According to DFT-LDA, ZnV4GeC2 in P-6m2 has an E_f of -0.49 eV/atom.
At the DFT (PBEsol) level, PdNiIn3 in P3m1 shows a min. optical phonon freq. at Γ (imag. as negative) of 96.94 cm^-1, a phonon contribution to the basal-plane electrical resistivity at 300 K of 7.316 μΩ cm, a c-axis resistivity due to electron-phonon scattering at 300 K of 11.19 μΩ cm, a λe-ph of 0.195 and an electronic mean free path ℓ at 300 K of 18.38 nm.
According to MACE-MPA-0 (machine-learned potential), Ni4Ti in I4/m (remark: without LO-TO splitting) has a highest-frequency Γ mode without LO–TO splitting of 210 cm^-1.
According to mBEEF, LiC2O2 in C2/m (+1% biaxial strain in the (010) plane) has a V/N of 11.1 Å3/atom.
According to r2SCAN+SOC, Zn2Pd2MgSr in P-3m1 has an electronic DOS in a window of about ±0.2 eV centered on the Fermi energy of 0.404 states/eV per atom.
At the DFT-LDA level, Ta2TiSb in Ama2 shows a calculated Eg of 0.00 eV.
According to DFT (PBEsol), Al2InN3 in P3m1 (-1% uniaxial strain along [0001]) has an E(ε) − E(0) of 1.338 meV/atom and a σ (uniaxial, tension positive) of -3.427 GPa.
At the mBEEF level, HfV2Se4 in Imma shows a magnetic moment of 0.00 μB/atom.
According to PET-OMat-S (machine-learned potential), Pb3Si2 in R-3m has a V/N of 33.1 Å3/atom.
When TiBaO3 (P4mm) at ambient pressure is measured, the Young's modulus is 118 GPa (298 K, commercial ceramic), the longitudinal speed of sound is 5.47 km/s (thickness mode of piezoelectric plate) and the transverse speed of sound is 3.03 km/s (density 5.5 g/cm3). When TiBaO3 (tetragonal, P4mm) at ambient pressure is measured, the shear modulus is 67 GPa (polycrystal, 293 K, isotropic average from single-crystal data) and the Poisson's ratio is 0.332 (polycrystal, 293 K). At the DFT (PBEsol) level, rhombohedral TiBaO3 in R3m (at 10 GPa) shows an isotropic shear modulus μ (Hill approximation) of 134.9 GPa, a Young's modulus E in the Hill approximation of 337.0 GPa, an isotropic Poisson ratio (VRH) of 0.249, a polycrystalline longitudinal sound velocity of 7.881 km/s, a speed of sound (shear waves, polycrystal) of 4.558 km/s and a Debye temperature (elastic) of 659.3 K.
At the BEEF-vdW level, CrMo2W in F-43m (remark: without LO-TO splitting) shows a highest-frequency Γ mode without LO–TO splitting of 254 cm^-1.
At the HSE06 hybrid DFT level, CdBeGeS3O in P1 shows a calculated Eg of 2.99 eV.
At the DFT (PBEsol) level, Al2Nb in Pmmn shows a λe-ph of 0.513 and an electronic mean free path ℓ at 300 K of 5.942 nm.
According to r2SCAN meta-GGA, InIrHfMg in F-43m (remark: without LO-TO splitting) has a highest-frequency Γ mode without LO–TO splitting of 290 cm^-1.
According to r2SCAN+rVV10, Pt10WCr in I4/mmm (remark: doubtful: it includes the strain energy of another functional's geometry) has an E_f of -0.15 eV/atom.
At the HSE06 hybrid DFT level, VLa2CdO6 in R-3 shows a V/N of 13.1 Å3/atom.